## unmodified cobalt (0001), ordered monolayer of the phosphonic acid C12H27O3P (R-PO(OH)2 → RPO3* + H2, R = dodecyl), 3.17 molecules per nm², 1 per cell
rev-vdW-DF2 results
remark: not checked against measurements; uncertain by about 0.2 μB
change in the ferromagnetic slab's spin moment on coating: 0.1 μB per molecule

## InGaZnO4 (amorphous), O atom (bonded to 2 Ga and 1 Zn; 2.81 Å from the defect) at an O vacancy holding one H (charge -1; as H on metal; the missing O was bonded to 1 In, 2 Ga and 1 Zn; nearest metals Ga at 2.0 Å, Zn at 2.0 Å, Ga at 2.2 Å, In at 2.4 Å and Zn at 3.3 Å)
LAK on r²SCAN geometries results
remark: such values missed their lab check; a learned potential made the glass; it may ionize in a larger cell; metals trap two of the electrons, and in HSE06 such forms are almost never as stable as charge +1
quadrupole coupling C_Q of ¹⁷O: 4.07 MHz

## Ge in place of one Si atom in the top plane of the Ni/Si-terminated NiSi(010) surface, axes b < a < c
rev-vdW-DF2 results
height of Ge above the clean surface's top atoms: 0.27 Å
displacement of Ge from the lattice site: 0.29 Å
distance from Ge to the nearest Ni: 2.39 Å
distance from Ge to the nearest Si: 2.77 Å
Bader charge of Ge: 0.14 e
largest displacement of a host atom: 0.05 Å

## bixbyite In2O3 in Ia-3, no. 206, O self-interstitial (O_i), net spin 1 μB at charge +1 and 0 μB at charge 0
r²SCAN results
remark: such values missed their lab check
effective phonon energy (charge +1, along the +1/0 configuration coordinate): 29 meV
relaxation energy (charge 0, from the geometry of charge +1): 1.11 eV
Huang Rhys factor (charge 0, from the geometry of charge +1): 29
effective phonon energy (charge 0, along the +1/0 configuration coordinate): 35 meV